Within r²SCAN, Ti3Mn2Rh (space group P4/mmm) is found to have a DOS(E_F) of 0.45 per eV per atom.
V3WAl2C2 (space group P3m1) was studied in r²SCAN, where its G equals 138 GPa, its Young's modulus equals 336 GPa, its Poisson's ratio ν equals 0.21, its crystallographic density D_x equals 7.06 g/cm^3, its bulk modulus (K) equals 196 GPa and its universal elastic anisotropy (A_U) equals 0.14.
CaLa5Zn4 (space group P4/mmm) was studied in r²SCAN, where its ρλ figure of merit along the worst transport axis equals 155 ×10⁻¹⁶ Ω m² and its degree of spin polarization of the current equals 0.0 %.
C12H15ClN4O3 (space group P-1) was studied in HSE, where its computed energy gap equals 2.65 eV.
Ba6PtZn2 (space group P21/c) was studied in r²SCAN, where its magnetic moment per atom equals 0.01 μB/atom.
Pt3Sb2S2 (space group I213) was studied in r²SCAN, where its plasma frequency equals 3.01 eV, its Fermi velocity v_F (rms) equals 5.99 ×10⁵ m/s and its ρ·λ equals 35.0 ×10⁻¹⁶ Ω m².
Sr4PdO6 (space group R-3c) was studied in r2SCAN shifted to the HSE06 gap, where its n(0) equals 2.11, its clamped-ion dielectric permittivity ε(∞) equals 4.44, its 589 nm refractive index equals 2.20, its Δn(λ → ∞) equals 0.026, its Δn at 589 nm equals 0.028 and its reciprocal dispersive power equals 16.
InSnF4 (space group P-1) was studied in r²SCAN, where its volume per atom equals 18.3 Å^3/atom.